Simulation summary

rutile TiO2 with 4 Ta_Ti + 1 V_Ti per 12 f.u., lowest arrangement found, stress-free, space group Pmmm, the ideal rutile cell's axes a ≤ b
functional: DFT (LDA)
remark: not checked against measurements; the rutile cell can't hold a distortion that may lower it; functionals disagree on whether it's polar; undoped rutile TiO2 comes out much too soft; includes local shifts around the defects
ionic polarization P_ion (nominal charges): 0.0 μC/cm²